TASK gives an O vacancy with 2 Al in place of 2 Hf beside it near the interface of monoclinic HfO2(001) on amorphous SiO2 (located in the monoclinic-phase HfO2, 0.7 Å off interface #1) (remark: one site in one model; shallow levels aren't counted) a most stable charge state for E_F at the valence band maximum of monoclinic HfO2 of 2 e and a stable charge state at E_F = E_CBM of monoclinic HfO2 of -2 e.